Calculated properties

beta-plutonium(III) oxide, uniaxially strained by +2.4% along [112̄0]
functional: SOGGA11
net magnetic moment: 2.00 μB per atom

tetragonal Ni₂PtCoW₂ (P4mm, no. 99)
functional: r²SCAN
net magnetic moment: 0.36 μB per atom